Crystal & Space group & Functional & Remark & Result & experiment \\
\hline
ZnTe grown at 800 °C (anion share 1) with Li at a doping level of 10^19.4 cm⁻³ & - & HSE (33% exact exchange) defect and phase energies in mass action & - & supersaturation (μ − μ_sat) -0.109 eV & - \\
Cu2ICl & P4/nmm & hybrid DFT (HSE06) & - & computed energy band gap 2.6 eV & - \\
SnTlF3 & R-3, rhombohedral & optB86b-vdW & - & heat of formation -2.1 eV per atom & - \\
⅔ H + ⅓ NH2 on the Si face of 3C-SiC(111) & - & LDA & - & surface grafting energy -0.158 eV per site; IE 4.93 eV; electron affinity (E_vac − EC) 3.62 eV & - \\
ZrO2: monoclinic ZrO2 with 1 N, 1 Ti and 1 H added, and 1 Zr removed, in charge state −2, structure ea6363 & - & PBEsol & - & E_rel (start = 0) -2.25 eV & - \\
Rh2KAs2 & I4/mmm, tetragonal & r2SCAN+rVV10 & - & mass density 6.26 g/cc; cohesive energy (E_coh) 4.43 eV per atom; DOS at EF 0.29 per eV per atom & - \\
(111)-oriented CuPd2Sb surface & Fm-3m, cubic & DFT-PBE & perhaps lowered by a distortion & specific surface energy 0.9 J/m^2 & - \\
Na3ScF6 & R3 & DFT (r2SCAN) & - & heat of formation -3.5 eV per atom & - \\
(20-21)-oriented hcp aluminium surface & P63/mmc, hexagonal & DFT (r2SCAN) & - & specific surface energy 0.9 J/m^2 & Al (fcc, Fm-3m): mean surface energy 1.14 J/m² \\
Pt2BaAs2 & P4/mmm, tetragonal & DFT (r2SCAN) & - & computed energy band gap 0.0 eV & - \\
Mg2RuH6 & Fm-3m & DFT (r2SCAN) & - & mean atomic volume 8 Å^3/atom & - \\
hafnium tritelluride & P21/m, monoclinic & r2SCAN+rVV10 & - & mean atomic volume 29 Å^3/atom & - \\